DFT results

Formula, System, Theory, Remark, Bond length F-C [Å], Height above the adsorbate-free surface's top heavy atom [Å]
"Ir(111), with a quarter layer of O in fcc hollows (2×2)", "F atom (bonded to C; one of 2 alike) of intact adsorbed CF3, coverage 0.98 per nm²", r2SCAN+rVV10, a bond of the surface opens, 1.32, 2.8
TMS-functionalized α-cristobalite SiO2(101) with 2.4 O-TMS and 2.4 OH per nm², "F atom (in C5H5F3O2; bonded to C; one of 3 alike) of reacted trifluoroacetylacetone (enol) (turned into C6H8F3O2 (with CH3 from the slab, on Si)), coverage = 0.61/nm2", r2SCAN+rVV10, one of several forms of this termination; other products may be lower, 1.35, 1.6